Crystal  Symmetry  Functional  Result
SrFe(PO<sub>4</sub>)F<sub>2</sub>  P2<sub>1</sub>/c  r²SCAN+U  band gap pressure coefficient 9.5 meV/GPa; calculated volume deformation potential of the band gap a<sub>V</sub> -0.86 eV; calculated logarithmic volume derivative of the minimum direct bandgap -0.86 eV; logarithmic volume derivative of the magnetic moment 0.03; modulus of hydrostatic compression 90.6 GPa
vimsite (calcium metaborate dihydrate)  -  r2SCAN meta-GGA  hydrogen 1s occupation number per atom 0.4; occupied H 1s band center relative to the valence band maximum -5.93 eV; boron 2p occupation number per atom 1.1; occupied B 2p band center relative to the valence band maximum -5.20 eV; oxygen 2p occupation number per atom 5.0; occupied O 2p band center relative to the valence band maximum -2.83 eV
Mg<sub>4</sub>InSn  P4/mmm  r2SCAN meta-GGA  K<sub>0</sub> 42 GPa
Mg6CuAu5  Cmmm  r2SCAN meta-GGA  shortest Mg–Au distance 2.75 Å; shortest Mg–Cu distance 2.78 Å
silver tetrathioarsenate  Pmn2<sub>1</sub>  r2SCAN meta-GGA  electron effective mass along [100] 0.19 m_0; electron effective mass along [010] 0.19 m_0; electron m* (∥ c) 0.22 m_0
MnSc7Br12  R-3  r²SCAN+rVV10  ΔH<sub>f</sub> -1.60 eV atom⁻¹
Ba2AgAl7  P-4m2  r2SCAN meta-GGA  K<sub>0</sub> 55 GPa
Ti<sub>4</sub>PtC<sub>2</sub>  Cmcm  r2SCAN meta-GGA  average Ti Bader charge 1.53 e; average Pt Bader charge -2.10 e; average C Bader charge -2.02 e
CsRuAgH<sub>6</sub>  Cm  HSE06 hybrid DFT  calculated band-gap energy 2.08 eV
YPt<sub>3</sub>  P6<sub>3</sub>/mmc  r2SCAN meta-GGA  calculated E<sub>g</sub> (with SOC) 0.00 eV
MgPtAl  P-62m  r2SCAN meta-GGA  ε′(633 nm) -15; imaginary dielectric function ε<sub>2</sub>(633 nm) 22
Ti<sub>4</sub>VS<sub>8</sub>  R-3m  r2SCAN meta-GGA  atomic volume 18.4 Å3/atom
Ti10Si3Sb3  P-62m  r2SCAN meta-GGA  N(E<sub>F</sub>) 0.76 per eV per atom
La<sub>3</sub>Ru<sub>2</sub>Pd  P4/mmm  r2SCAN meta-GGA  N(E<sub>F</sub>) 0.40 per eV per atom
ThPa2Pu3P6  C2/m  r2SCAN meta-GGA  calculated band-gap energy 0.00 eV
TbPdAs  Pnma  r2SCAN meta-GGA  shear modulus μ 54.9 GPa; tensile modulus 142 GPa; Poisson ratio 0.30; calculated density 9.76 g/cm3; modulus of hydrostatic compression 114 GPa; universal elastic anisotropy (A<sub>U</sub>) 0.14